First-principles data

| Crystal | Space group | Case | Functional | Remark | Result |
|---|---|---|---|---|---|
| SnMg4Sr2Ge3 | P-4m2 | V_Ge^{×} (5-fold site), 30-atom cell, from the pure elements | rev-vdW-DF2 | doubtful: it includes the strain energy of another functional's geometry | E_f 2.0 eV |
| MnRbO2 | P-1 | S_O (site 4 of 6), 1 in 12 | HSE06 | not the ground state | substitution energy 2.0 eV |
| ZrNbGa | I4/mmm | - | SevenNet-0 (machine-learned potential) | - | lowest Γ-point phonon frequency excluding acoustic modes (imaginary reported as negative) 79.15 1/cm |
| Pt2CoFe(100) slab | I4/mmm | 3.8 Å film | HSE06 | - | DOS near E_F (about ±0.2 eV) 0.310 states/eV per atom; spin polarization P close to the Fermi level -33.17 % |
| Y5Si3 | Fmmm | Ga_Si (10-fold site), 1 in 12 | HSE06 | - | DOS near E_F (about ±0.4 eV) 0.766 states/eV per atom |
| Pd2CaPAs | I4mm | Bi_As, 1 in 9 | SevenNet-l3i5 (machine-learned potential) | - | substitution energy 0.9 eV |
| cubic perovskite cesium strontium fluoride | - | Ba_Sr, 1 in 8 | r2SCAN+D3(BJ) | - | calculated largest energy gap near the Fermi level 6.742 eV; calculated HOMO-LUMO gap 6.742 eV |
| Ag4LaMg8 | I4/mmm | - | HSE06 | - | incompressibility 51 GPa |
| VTeSe4 | C2/m | atomically thin sheet, 2 layers | LDA | - | magnetic moment per atom 0.2 μ_B/atom |
| Rb3HCl2 | P-3m1 | - | PBEsol | doubtful | hole eff. mass (directional harmonic avg.) 6.517 mₑ |
| Cd2GeSe4(101) slab | I-42m | 21.0 Å film | SCAN+rVV10 | - | electron affinity (EA) 4.5 eV |
| Ga4PtRh3Sr2 | P-4m2 | Sn_Ga (site 2 of 3), 1 in 16 | r2SCAN+SOC | - | DOS near E_F (about ±0.4 eV) 0.400 states/eV per atom |
| Ti3VO8 | Immm | - | PBEsol | - | formation enthalpy -3.0 eV/atom |
| Al3Cu2CoZrScLi | Pm | - | SG4 | - | DOS near E_F (about ±0.4 eV) 0.719 states/eV per atom |
| AlNbO4 (aluminum niobate) | I41md | (110) facet, 9.1 Å film | PBEsol | - | calculated smallest direct gap 2.571 eV |
| Fe2GdB2(101) slab | I4/mmm | 13.4 Å film | PBEsol | - | magnetic moment per atom 1.8 μ_B/atom |